At the HSE level, Co_Zn in monoclinic zinc tungsten oxide (substituted fraction x = 1/8) shows a substitutional energy of -0.2 eV.
According to GGA-PBEsol, ZrNbIr10 in C2/m, No. 12 has a calculated bandgap energy of 0.0 eV.
According to r²SCAN, V_Fe (q = 0) in A-site-ordered perovskite LaFe4Cu3O12 (40-atom supercell) has a mean outward displacement of first-shell atoms from the defect site of 0.196 Å and a maximum change in position of a host atom of 0.212 Å.
At the TM level, Fe10CoPd in C2/m, No. 12 shows an electronic density of states near the Fermi level (within about 0.4 eV) of 0.688 states/eV per atom, a DOS spin polarization near E_F of -29.76 % and a largest local magnetic moment (spin contribution) of 2.782 Bohr magnetons.